| crystal | space group | case | theory | remark | isotropic ⁹¹Zr hyperfine coupling a [MHz] |
|---|---|---|---|---|---|
| monoclinic zirconium(IV) oxide | - | F–Si defect pair (F_O–Si_Zr), charge 0, spin 1/2, on the O site with 4 Zr at a mean 2.21 Å, about C1 symmetry, nucleus: Zr with 7 O at 2.05 to 2.28 Å, 3.43 Å from the atom with the most spin | PBEsol on HSE06 geometries | this charge is never the stable one; the isotropic part is numerically unsure by about 3 MHz; the isotropic part lacks core polarization | -7.03 |
| HfZrO4 | Pc | Ga on Hf's site next to a vacancy of O, polar orthorhombic phase, Hf and Zr in alternate (001) planes, charge +2, spin 1/2, on the O site with 2 Hf and 1 Zr at a mean 2.11 Å, about C1 symmetry, nucleus: Zr with 7 O at 2.02 to 2.32 Å, 2.32 Å from the atom with the most spin | r2SCAN on HSE06 geometries | the isotropic part is numerically unsure by about 3 MHz; the isotropic part lacks core polarization; in a test radical the isotropic part was over 25% off the all-electron value | 9.10 |
| corundum (aluminum(III) oxide) | - | Zr–H defect pair (Zr_Al–H_i), charge -1, spin 1/2, about C1 symmetry, nucleus: Zr with 1 H at 1.77 Å and 6 O at 2.07 to 2.22 Å, part of the defect and with the most spin | PBEsol on HSE06 geometries | hardly checked against measurements for such a metal; much of the isotropic part may be the PAW potential's error; the isotropic part is numerically unsure by about 3 MHz; the orbital term is left out, and may be large; the isotropic part lacks core polarization | 103 |
| hexagonal lanthanum sesquioxide | - | N–Zr defect pair (N_O–Zr_La), charge +3, spin 1/2, on the O site with 4 La at a mean 2.39 Å, about C1 symmetry, nucleus: Zr with 5 O at 2.08 to 2.17 Å and 1 N at 2.25 Å, part of the defect, 2.25 Å from the atom with the most spin | DD-PBE0 on HSE06 geometries | the isotropic part is numerically unsure by about 3 MHz; the isotropic part lacks core polarization | 3.72 |
| aluminium nitride (AlN) | - | Mg–Zr defect pair (Mg_Al–Zr_Al), charge +1, spin 1/2, about Cs symmetry, nucleus: Zr with 5 N at 2.03 to 2.91 Å, part of the defect, 5.03 Å from the atom with the most spin | DD-PBE0 on HSE06 geometries | the isotropic part is numerically unsure by about 3 MHz; rough, as it's sensitive to the k-mesh; the isotropic part lacks core polarization | -4.57 |
| ZrSiO4 | I41/amd | La on Zr's site next to La on Zr's site, charge -1, spin 1/2, about Cs symmetry, nucleus: Zr with 8 O at 2.08 to 2.32 Å, 4.53 Å from the atom with the most spin | HSE06 hybrid DFT | the isotropic part is numerically unsure by about 3 MHz; the isotropic part lacks core polarization | -2.28 |
| alpha-quartz silicon(IV) oxide | - | Zr–O defect pair (Zr_Si–O_i), charge -1, spin 1/2, about C1 symmetry, nucleus: Zr with 5 O at 1.95 to 2.06 Å, part of the defect, 2.06 Å from the atom with the most spin | r2SCAN on HSE06 geometries | the isotropic part is numerically unsure by about 3 MHz; the isotropic part lacks core polarization; in a test radical the isotropic part was over 25% off the all-electron value | 21.6 |